Calculated properties

SevenNet-0 (machine-learned potential) run on Hf2N4TaZr [P2/m] finished: formation energy per atom = -1.57 eV per atom
GGA-PBEsol run on Rh3Zn [Pmmm] finished: electron-phonon resistivity at 300 K = 15.0 uOhm cm
MACE-MPA-0 (machine-learned potential) run on GePd5RuSi2 [Amm2] finished: formation energy per atom = -0.54 eV per atom
r²SCAN run on ClFMg2O8Ru2 [Cm] (remark: doubtful: two programs disagree under PBEsol) finished: unit-cell parameter a = 8.523 angstrom, conventional unit cell angle β = 114.4 °
optB88-vdW run on Al2Ru3Si [Cmmm] (remark: doubtful: it includes the strain energy of another functional's geometry) finished: formation energy per atom = -0.65 eV per atom
r²SCAN run on BaMgAsH [P3m1] finished: ρ_calc = 4.391 g/cm3, average nearest-neighbour interatomic distance = 2.277 angstrom, unit-cell parameter a = 4.501 angstrom, c-axis lattice parameter = 5.121 angstrom, As-site bond length averaged over the 3 nearest neighbours = 2.632 angstrom
GGA-PBEsol run on AgAl3As2Se2 [P-4m2] (remark: doubtful) finished: mean electronic dielectric constant ε∞ = 8.385, average κL at room temperature = 2.977 W/mK, κL (⊥ c, 300 K) = 3.889 W/mK, c-axis component of the lattice thermal conductivity tensor at room temperature = 1.154 W/mK, isotropic average of the lattice thermal conductivity tensor at room temperature in the absence of isotopic disorder = 2.997 W/mK, long-wavelength refractive index n∞ averaged over polarisation directions = 2.896
GGA-PBEsol run on AgBrCs2 [R3m] finished: lowest q = 0 optical phonon frequency ν_opt (minus sign if imaginary) = 41.60 cm⁻¹, mean electronic dielectric constant ε∞ = 3.745, long-wavelength refractive index n∞ averaged over polarisation directions = 1.935
N12 run on Lu2NbO8Ta [I-4] finished: mean electronic dielectric constant ε∞ = 4.603, long-wavelength refractive index n∞ averaged over polarisation directions = 2.145, ne − no = -0.068
HSE12 run on RuTaW [Amm2] finished: atomic volume = 15.7 Å³/atom
HSE06 run on Ni2Si3 [P63/mmc] (remark: without LO-TO splitting) finished: highest optical phonon frequency at Γ = 387 cm⁻¹
GGA-PBEsol run on ZrTiZn4 [Pmmm] finished: calculated band gap = 0.00 eV
GGA-PBEsol run on In2Ni [Fm-3m], +2% biaxial strain in the (001) plane, other dimensions held (remark: without LO-TO splitting) finished: highest optical phonon frequency at Γ = 165 cm⁻¹
HSE06 run on As2CsK2RbZn [R3m] finished: lowest q = 0 optical phonon frequency ν_opt (minus sign if imaginary) = 29.16 cm⁻¹
LDA run on C2BiO3 [C2/m], -2.4% biaxial strain in the (100) plane (remark: doubtful: it relaxed to a cell whose proportions differ from the given one's by over 8%) finished: energy relative to the unstrained structure = 6.800 meV atom⁻¹, average in-plane stress (tensile positive) = -3.542 GPa
r²SCAN run on Cu2S4SiZn [Pc] finished: shortest Si nearest-neighbour distance = 2.144 angstrom, distance from Si to its farthest first-shell neighbor = 2.151 angstrom